Calculated properties

We ran HSE06 on AlBNP (P3m1) (under an applied pressure of 20 GPa) and found that its calculated Eg is 1.78 eV.
When B2 NiMn (Pm-3m) (+3% uniaxial strain along [111]) is calculated with LDA, the calculated Eg is 0.00 eV. In the lab, unstrained NiMn (L1_0, P4/mmm) shows a band gap of 0 eV (a metal, no gap).
We ran PBEsol on MgCd3S4 (P-43m) (under biaxial strain of -2.4% in the (001) plane) and found that its calculated Eg is 1.52 eV.
When RuIr (P4/nmm) is calculated with PBEsol, the calculated Eg is 0.00 eV.